DFT results

1. rhombohedral ordered DySe0.5S0.5(10-14) surface in R-3m, rhombohedral: PET-MAD, on structures that it relaxed and DFT didn't (remark: on (10−14), next to Dy and Se) barrier to splitting adsorbed N2 by a learned potential, which relaxed the structures 1.49 eV, energy of N2's fragments side by side by a learned potential, which relaxed the structures -1.20 eV